Formula & Case & Method & Remark & Result \\
\hline
rutile (titania) & F_O–Mg_Ti complex & HSE & sensitive to the host's soft mode; the host may rearrange around F_O–Mg_Ti(+1) & M_tot (q = +1) 0 μB \\
zincite (zinc(II) oxide) & N_O & HSE & the host may rearrange around N_O(+3) & M_tot (q = +3) 2 μB \\